Computed values

Crystal  Space group  System  Functional  Spin-up minus spin-down electron count in the atom's Voronoi cell [electrons]
diamond cubic elemental silicon  Fd-3m  pair made of interstitial C and a substitutional Ga dopant, charge 0, spin 1/2, about C2v symmetry, nucleus: Si with 1 C at 1.82 Å and 3 Si at 2.33 to 2.46 Å, 1.82 Å from the atom with the most spin, mean of 2 alike  PBEsol on HSE06 geometries  0.022
4H-carborundum  -  pair made of a C monovacancy and Ti on the Si site, 4H polytype, charge +1, spin 1/2, on the hexagonal site of C and the quasi-cubic site of Si, about Cs symmetry, nucleus: C with 4 Si at 1.86 to 1.89 Å, 3.64 Å from the atom with the most spin, mean of 2 alike  r2SCAN on HSE06 geometries  0.027